Simulation summary

Formula; Symmetry; Method; Result
Sn7RhPb8Te16; No. 1; r2SCAN+rVV10; ΔEf -0.3 eV/atom
VMnO4; No. 63; r2SCAN+U; "density 3.92 g/cm^3; formation energy ΔEcp relative to the most competing phases 19 meV per atom"